DFT results

| crystal | system | method | remark | hTST prefactor for jumps across [010] [THz] | magnitude of the imaginary mode frequency at the saddle point for the hop across [010] [THz] |
|---|---|---|---|---|---|
| the Si adatom on Si-terminated C40 TaSi2(10-11) | top atoms shifted to the lowest form found in the cut's own cell | r²SCAN | not checked against measurements | 7.2 | 2.0 |